| crystal | functional | remark | sample-to-sample standard deviation of the transition level ε(+1/-1) between the lowest-energy sites of the respective charge states, with only the hydride counted at q = -1 [eV] |
|---|---|---|---|
| amorphous InGaZnO4 containing an H_i defect | r2SCAN | a learned potential made the glass; not checked against measurements; the RPA puts such levels lower in energy | 0.07 |